Simulation summary

bixbyite indium sesquioxide [#206], Mg_In–Si_In center, q = 0, point group C1 by DFT-r2SCAN (remark: the structure may be metastable in r2SCAN; further local modes may be missing) -> mean Si–O distance (defect Si to 4 O neighbours) 1.689 angstrom, mean Mg–O distance (defect Mg to 3 O neighbours) 2.100 angstrom, net spin magnetic moment 0 μB
monoclinic zirconium oxide, Si_Zr–O_i center, defect charge -2, O site with CN = 3, C1 point symmetry by HSE06 at r²SCAN's lattice -> ⟨d(Si–O)⟩ (defect Si, 4 neighbors, 72-site cell, 1 k-point) 1.651 angstrom, ⟨d(O–Zr)⟩ (defect O, 2 neighbors, 72-site cell, 1 k-point) 2.082 angstrom